Calculated properties

Formula & Symmetry & Functional & Result \\
\hline
Ag2SnSe2S & Cmc21 & r²SCAN+rVV10 and r²SCAN & largest longitudinal piezoelectric stress constant 0.20 C/m2; piezoelectric coefficient d33 maximized over crystal orientation 7.5 pC/N; maximum piezoelectric strain constant in shear 15.9 pC/N; absolute hydrostatic piezoelectric constant dh 3.6 pC/N; longitudinal piezoelectric g constant maximised over direction 70.4 mV m/N; maximum k_t² 0.7 % \\
CsCrF4 & P-62m & r²SCAN+U and HSE06 & largest longitudinal piezoelectric stress constant 0.00 C/m2; piezoelectric coefficient d33 maximized over crystal orientation 0.1 pC/N; maximum piezoelectric strain constant in shear 0.1 pC/N; absolute hydrostatic piezoelectric constant dh 0.0 pC/N; longitudinal piezoelectric g constant maximised over direction 1.1 mV m/N; maximum k_t² 0.0 % \\
ferroelectric RbH2PO4 & Fdd2 & DFT (r2SCAN) & largest longitudinal piezoelectric stress constant 0.05 C/m2; piezoelectric coefficient d33 maximized over crystal orientation 2.0 pC/N; maximum piezoelectric strain constant in shear 3.5 pC/N; absolute hydrostatic piezoelectric constant dh 1.6 pC/N; longitudinal piezoelectric g constant maximised over direction 47.2 mV m/N; maximum k_t² 0.1 % \\
RbGeI3 & P212121 & r²SCAN+rVV10 and r²SCAN & largest longitudinal piezoelectric stress constant 0.03 C/m2; piezoelectric coefficient d33 maximized over crystal orientation 1.7 pC/N; maximum piezoelectric strain constant in shear 11.7 pC/N; absolute hydrostatic piezoelectric constant dh 0.0 pC/N; longitudinal piezoelectric g constant maximised over direction 10.1 mV m/N; maximum k_t² 0.0 % \\
BaAg2SiSe4 & I222 & r²SCAN+rVV10 and r²SCAN & largest longitudinal piezoelectric stress constant 0.06 C/m2; piezoelectric coefficient d33 maximized over crystal orientation 1.7 pC/N; maximum piezoelectric strain constant in shear 8.4 pC/N; absolute hydrostatic piezoelectric constant dh 0.0 pC/N; longitudinal piezoelectric g constant maximised over direction 17.0 mV m/N; maximum k_t² 0.1 % \\
Cu2InBSe4 & I-4 & DFT (r2SCAN) & largest longitudinal piezoelectric stress constant 0.15 C/m2; piezoelectric coefficient d33 maximized over crystal orientation 1.8 pC/N; maximum piezoelectric strain constant in shear 4.0 pC/N; absolute hydrostatic piezoelectric constant dh 0.0 pC/N; longitudinal piezoelectric g constant maximised over direction 17.4 mV m/N; maximum k_t² 0.2 % \\
C6H8BKN4 & Cmc21 & r²SCAN+rVV10 and r²SCAN & largest longitudinal piezoelectric stress constant 0.10 C/m2; absolute hydrostatic piezoelectric constant dh 4.3 pC/N; maximum k_t² 1.4 %; maximum TSM electromechanical coupling k² 2.3 %; maximum effective transverse piezoelectric stress constant of a clamped thin film 0.05 C/m2; maximum harvesting FOM (e31,f)²/(ε_0ε_r) 0.08 GPa \\
Rb5Fe3O6 & I-42d & r²SCAN+U and HSE06 & largest longitudinal piezoelectric stress constant 0.03 C/m2; maximum piezoelectric strain constant in shear 3.2 pC/N; absolute hydrostatic piezoelectric constant dh 0.0 pC/N; maximum k_t² 0.0 %; maximum TSM electromechanical coupling k² 0.1 %; maximum effective transverse piezoelectric stress constant of a clamped thin film 0.10 C/m2 \\
Sr2YAlTe5 & Cmc21 & r²SCAN+rVV10 and r²SCAN & largest longitudinal piezoelectric stress constant 0.10 C/m2; piezoelectric coefficient d33 maximized over crystal orientation 5.3 pC/N; maximum piezoelectric strain constant in shear 9.8 pC/N; absolute hydrostatic piezoelectric constant dh 3.3 pC/N; longitudinal piezoelectric g constant maximised over direction 40.3 mV m/N; maximum k_t² 0.1 % \\
CaY3Ti4O12 & P1 & r²SCAN+U and HSE06 & largest longitudinal piezoelectric stress constant 0.54 C/m2; piezoelectric coefficient d33 maximized over crystal orientation 2.4 pC/N; maximum piezoelectric strain constant in shear 3.7 pC/N; absolute hydrostatic piezoelectric constant dh 1.1 pC/N; longitudinal piezoelectric g constant maximised over direction 10.9 mV m/N; maximum k_t² 0.4 % \\
GaAlO3 & R32 & DFT (r2SCAN) & largest longitudinal piezoelectric stress constant 0.26 C/m2; piezoelectric coefficient d33 maximized over crystal orientation 1.0 pC/N; maximum piezoelectric strain constant in shear 2.0 pC/N; absolute hydrostatic piezoelectric constant dh 0.0 pC/N; longitudinal piezoelectric g constant maximised over direction 10.5 mV m/N; maximum k_t² 0.2 % \\
Ba3SiO5 & P-43m & DFT (r2SCAN) & largest longitudinal piezoelectric stress constant 0.84 C/m2; piezoelectric coefficient d33 maximized over crystal orientation 11.2 pC/N; maximum piezoelectric strain constant in shear 19.5 pC/N; absolute hydrostatic piezoelectric constant dh 0.0 pC/N; longitudinal piezoelectric g constant maximised over direction 77.4 mV m/N; maximum k_t² 3.9 % \\
SrCu2GeS4 & P3221 & DFT (r2SCAN) & largest longitudinal piezoelectric stress constant 0.08 C/m2; piezoelectric coefficient d33 maximized over crystal orientation 1.2 pC/N; maximum piezoelectric strain constant in shear 2.5 pC/N; absolute hydrostatic piezoelectric constant dh 0.0 pC/N; longitudinal piezoelectric g constant maximised over direction 12.0 mV m/N; maximum k_t² 0.1 % \\
ZnBe2Te3 & Cc & DFT (r2SCAN) & largest longitudinal piezoelectric stress constant 0.21 C/m2; piezoelectric coefficient d33 maximized over crystal orientation 2.4 pC/N; maximum piezoelectric strain constant in shear 4.0 pC/N; absolute hydrostatic piezoelectric constant dh 0.1 pC/N; longitudinal piezoelectric g constant maximised over direction 29.1 mV m/N; maximum k_t² 0.5 % \\
Li2VO(SO4)2 & I4cm & r²SCAN+U and HSE06 & largest longitudinal piezoelectric stress constant 0.18 C/m2; piezoelectric coefficient d33 maximized over crystal orientation 6.9 pC/N; maximum piezoelectric strain constant in shear 17.2 pC/N; absolute hydrostatic piezoelectric constant dh 1.0 pC/N; longitudinal piezoelectric g constant maximised over direction 146 mV m/N; maximum k_t² 0.8 % \\
CuAlP2Se6 & R3 & r²SCAN+rVV10 and r²SCAN & largest longitudinal piezoelectric stress constant 0.10 C/m2; piezoelectric coefficient d33 maximized over crystal orientation 2.1 pC/N; maximum piezoelectric strain constant in shear 4.6 pC/N; absolute hydrostatic piezoelectric constant dh 1.0 pC/N; longitudinal piezoelectric g constant maximised over direction 42.4 mV m/N; maximum k_t² 0.3 % \\